compound & space group & system & functional & remark & result & expt. \\
\hline
PtSSe & P3m1 & ordered P3m1 structure with 38% unlike-atom pairs & PBE+D3(BJ) & - & N(E) within ~0.4 eV of E$_F$ 0.205 states/eV per atom; energy relative to the P$\bar{3}$m1 ordering with 25% unlike pairs -4.303 meV atom⁻¹ & - \\
Al$_2$Nb$_3$Ti$_3$C$_4$ & P$\bar{3}$m1 & (10$\bar{1}$0) biaxial strain, ε$_∥$ = +3%, ε$_⊥$ = 0 & PBE & - & N(E) within ~0.4 eV of E$_F$ 0.346 states/eV per atom; strain-induced change in total energy 28.08 meV atom⁻¹; average of the two in-plane principal stresses (tension taken as positive) 11.17 GPa & - \\
W$_4$K$_3$O$_{12}$ & Im$\bar{3}$m & -2% [001] uniaxial strain & r2SCAN & - & N(E) within ~0.4 eV of E$_F$ 0.171 states/eV per atom & - \\
Ni$_3$Pd$_2$ & Immm & FM & LDA & - & N(E) within ~0.4 eV of E$_F$ 1.620 states/eV per atom; spin polarisation of the electronic states near the Fermi level -56.89 %; maximum local spin moment 0.733 μB & - \\
Zr$_3$Hf$_2$Se$_{10}$ & C2/m & - & WC & doubtful & N(E) within ~0.4 eV of E$_F$ 0.350 states/eV per atom & - \\
NbW$_3$O$_8$ & P2/m & - & r2SCAN & - & N(E) within ~0.4 eV of E$_F$ 0.375 states/eV per atom & - \\
CrMo$_2$Hf$_3$N$_6$ & P3m1 & - & r2SCAN & not the ground state & N(E) within ~0.4 eV of E$_F$ 0.326 states/eV per atom; spin polarisation of the electronic states near the Fermi level 4.66 %; maximum local spin moment 2.148 μB & - \\
trirutile WCr$_2$O$_6$ & - & AFM, alternating (100) planes & RPBE & - & N(E) within ~0.4 eV of E$_F$ 0.165 states/eV per atom; maximum local spin moment 2.530 μB & WCr2O6 (P42/mnm): ordered moment 2.14 μB (for Cr, 4.2 K) \\
TaNb5P6 & P-6 & - & r2SCAN & doubtful & N(E) within ~0.4 eV of E$_F$ 0.380 states/eV per atom & - \\
V$_3$ZrSi$_8$ & C222 & - & LDA & - & N(E) within ~0.4 eV of E$_F$ 0.425 states/eV per atom & - \\
IrTaO$_4$ & Pmmm & - & r2SCAN & doubtful: the average over energy may be far from the value at the Fermi level itself, and can even change the other way & N(E) within ~0.4 eV of E$_F$ 0.347 states/eV per atom & - \\
Ba3Zr2S4Te3 & I4mm & at 6 GPa & RPBE & - & N(E) within ~0.4 eV of E$_F$ 0.150 states/eV per atom & - \\